First-principles data

scandium chromium fluoride (ScCrF5) [C2/c]
functional: r²SCAN+U
formation energy from the elements: -3.58 eV/atom

monoclinic copper(II) fluoride [P2_1/c]
functional: HSE06 hybrid DFT
calculated electronic band gap: 4.70 eV

VNiAs2 [Pnma]
functional: r2SCAN meta-GGA
formation energy from the elements: -0.41 eV/atom

Hf2Ga intermetallic [I4/mcm]
functional: GGA-PBE
magnetic moment: 0.00 μ_B/atom